Simulation summary

Compound & Space group & Theory & Remark & Mixing enthalpy with respect to P$\bar{3}$m1 Sr$_5$Nb$_4$O$_{15}$ and P$\bar{3}$m1 Sr$_5$V$_4$O$_{15}$ [meV per atom] \\
\hline
strontium niobium vanadium oxide Sr$_5$Nb$_2$V$_2$O$_{15}$ & No. 156 & r²SCANh & doubtful: it includes the strain energy of another functional's geometry & 8.029 \\